DFT results

## tetragonal RuRh4Al5 (P4/m, No. 83)
r²SCAN results
D(E) averaged from about 0.2 eV below to about 0.2 eV above EF: 0.145 states/eV per atom

## tetragonal Ti3Ta2Rh4Cu (P4mm, No. 99)
DFT-LDA results
D(E) averaged from about 0.2 eV below to about 0.2 eV above EF: 1.032 states/eV per atom

## hexagonal SrTiGa4 (P6/mmm, No. 191)
GGA-PBEsol results
remark: doubtful
D(E) averaged from about 0.2 eV below to about 0.2 eV above EF: 0.671 states/eV per atom

## trigonal Ti3Se2Te4 (P3m1, No. 156)
r2SCAN+rVV10 results
D(E) averaged from about 0.2 eV below to about 0.2 eV above EF: 0.379 states/eV per atom

## Ta2VCN2 (Pm)
DFT-LDA results
D(E) averaged from about 0.2 eV below to about 0.2 eV above EF: 0.284 states/eV per atom

## orthorhombic Zr2Ti2NbN5 (Immm, No. 71), biaxially strained by +3% in the (100) plane
r²SCAN results
D(E) averaged from about 0.2 eV below to about 0.2 eV above EF: 0.386 states/eV per atom
strain energy Es: 30.65 meV/atom
average of the two in-plane principal stresses (tension taken as positive): 15.05 GPa

## tetragonal IrMn (P4/mmm, No. 123), uniaxial ε_[110] = +3%, ε⊥ = 0
GGA-PBE results
D(E) averaged from about 0.2 eV below to about 0.2 eV above EF: 0.957 states/eV per atom
⟨vF⟩: 5.031 10⁵ m/s
spin polarization around the Fermi energy: 17.18 %

## zinc-blende cupric oxide, at 1 gigapascals
GGA-PBE results
D(E) averaged from about 0.2 eV below to about 0.2 eV above EF: 1.088 states/eV per atom
⟨vF⟩: 2.950 10⁵ m/s